DFT results

[harmonic transition-state theory on RPBE//rev-vdW-DF2] elementary step SiBr2CH3* + * → CH3* + SiBr2* on Si-terminated Mo5Si3(110): log10 of the forward rate constant in s⁻¹ (200 °C) = 1.9, log10 of the forward rate constant in s⁻¹ (300 °C) = 3.8, log10 of the forward rate constant in s⁻¹ (400 °C) = 5.2, log10 of the backward rate constant in s⁻¹ (300 °C, per site at unit coverages) = 2.3
[r²SCAN on r²SCAN+rVV10 geometries] hydroxylated cubic bixbyite Y2O3(111) (3.1 bridging OH/nm²), C atom (in C2H5Zn; bonded to 2 H, C and Zn) of the adsorbed product of the step O-H* + ZnEt2 → O-ZnEt* + C2H6, coverage = 0.52/nm2 (remark: the product may have lower forms): Bader charge of C (ground state) = -0.26 e, Bader charge of C (with the core hole, counting its charge) = -1.11 e, adsorbate's gain of Bader electrons with the core hole (which overstates the charge transfer) = 0.21
[r²SCAN+rVV10 on rescaled PBEsol geometries] cubic iridium in Fm-3m, No. 225, surface step with line direction [1-12] on the (110) plane, obtained from the unreconstructed stepped (5 3 -1) surface with single-layer steps and 4.4 Å terraces (remark: this method missed its lab check): step formation energy per period = 347 meV, step formation energy per length = 73.7 meV/Å
[DFT (r2SCAN)] MoSi2 in I4/mmm, Rh migration by the vacancy mechanism, on Mo's site, paired with a vacancy of Mo: Bader charge of Rh (at the transition state) = -0.91 e, magnetic moment of Rh (at the transition state) = 0 μB, relaxation volume (at the transition state) = 7.7 Å³, shortest Rh-Si distance (at the transition state) = 2.48 Å, shortest Rh-Mo distance (at the transition state) = 3.01 Å
[hybrid DFT (HSE06)] zinc blende boron nitride, C at the N position neighboring C at the N position (C_N–C_N), charge -1, spin 1/2, about C2v symmetry, nucleus: C with 4 B at 1.56 to 1.62 Å, part of the defect and with the most spin, mean of 2 alike: isotropic ¹³C hyperfine coupling a = 32.0 MHz, axial ¹³C hyperfine coupling b (A∥ = a + 2b) = 31.0 MHz, net spin on the atom (in its Voronoi cell) = 0.250 electrons, net s spin on the atom (in its PAW sphere) = 0.010 electrons, net p spin on the atom (in its PAW sphere) = 0.170 electrons
[DFT (LDA)] perovskite SrZrO3 with 1 Y_Zr and 1 Nb_Zr substitutions in 8 formula units, minimum-energy configuration among those sampled, fully optimized, P-1 symmetry, a ≤ b ≤ c in pseudocubic notation (remark: not checked against measurements): lattice constant a = 4.051 Å, lattice constant b = 4.063 Å, lattice constant c = 4.067 Å, volume per formula unit = 66.94 Å³, mean bond angle at the anions that join octahedra = 153.6 degrees, largest deviation of a cell angle from 90° = 0.7 degrees
[PBEsol on rescaled r²SCAN geometries] orthorhombic titanium disilicide in Fddd, No. 70, freestanding 0.87-nm-thick (111)-oriented thin film, a the shortest and c the longest lattice parameter, 14-atomic-layer film, Si-terminated top and bottom by a cut 0.28 Å above the next Si layer, N coverage of 4.4 atoms/nm² as an ordered layer on the top face (remark: not checked against measurements; for the clean film: partly reconstructed from the ideal cut): adsorption energy per N atom (against ½ N2, negative if bound, without zero-point energy) = -1.29 eV
[r²SCAN on PBEsol geometries] Ti30Al45C25 in amorphous form, melted and then quenched (remark: some light atoms bonded to each other; a learned potential made the glass): rough share of the projected density of states at the Fermi level (on Ti) = 83 %, rough share of the projected density of states at the Fermi level (on Al) = 10 %, rough share of the projected density of states at the Fermi level (on C) = 7 %